Calculated properties

crystal	symmetry	system	method	remark	result
Cu2Sb2S5	C2/m	sheet, 2 layers	r2SCAN+D3(BJ)	-	mean distance to the nearest neighbour 2.293 Å; height between the outermost atoms 14.02 Å; mean spacing of the layers 8.365 Å
Ag2GeS3	P21/c	(010) surface, 9.7 Å film	r²SCAN	-	mean distance to the nearest neighbour 2.284 Å; distance between the film's outermost nuclei 8.082 Å; shortest distance between two atoms 2.113 Å
(100) In1 Pd2 Pu2 surface	No. 127	slab thickness = 3.7 Å	PBEsol	not the ground state	mean distance to the nearest neighbour 2.702 Å; distance between the film's outermost nuclei 2.653 Å; shortest distance between two atoms 2.630 Å
(001) La2 Sb1 surface	No. 62	slab thickness = 15.7 Å	r²SCAN	-	mean distance to the nearest neighbour 3.287 Å; distance between the film's outermost nuclei 14.57 Å; shortest distance between two atoms 3.157 Å
(110) Al3 Cu1 Ru1 surface	No. 107	slab thickness = 8.8 Å	r²SCAN	-	mean distance to the nearest neighbour 2.527 Å; distance between the film's outermost nuclei 6.841 Å; shortest distance between two atoms 2.457 Å
(110) Ga1 Mn1 Ni1 Ru1 surface	No. 216	slab thickness = 6.2 Å	r²SCAN	-	mean distance to the nearest neighbour 2.483 Å; distance between the film's outermost nuclei 4.333 Å; shortest distance between two atoms 2.407 Å
Hf3ZrC4	P4/mmm	(110) surface, 4.6 Å film	r²SCAN	-	mean distance to the nearest neighbour 2.202 Å; distance between the film's outermost nuclei 2.242 Å; shortest distance between two atoms 2.188 Å
Li2RaSnSe4	I-42m	(100) surface, 10.7 Å film	HSE06	-	mean distance to the nearest neighbour 2.644 Å; distance between the film's outermost nuclei 10.16 Å; shortest distance between two atoms 2.504 Å
(110) Nb2 Ru3 Ti1 surface	No. 123	slab thickness = 8.6 Å	r²SCAN	-	mean distance to the nearest neighbour 2.625 Å; distance between the film's outermost nuclei 6.827 Å; shortest distance between two atoms 2.526 Å
(110) Ca1 Ga1 In1 La1 surface	No. 216	slab thickness = 8.0 Å	r²SCAN	-	mean distance to the nearest neighbour 3.245 Å; distance between the film's outermost nuclei 5.682 Å
(11-20) C2 In1 Nb4 Se1 surface	No. 187	slab thickness = 6.5 Å	r²SCAN	-	mean distance to the nearest neighbour 2.295 Å; distance between the film's outermost nuclei 6.053 Å; shortest distance between two atoms 2.085 Å
V2RhC	R3m	(11-20) surface, 8.5 Å film	r²SCAN	-	mean distance to the nearest neighbour 2.111 Å; distance between the film's outermost nuclei 7.327 Å; shortest distance between two atoms 1.936 Å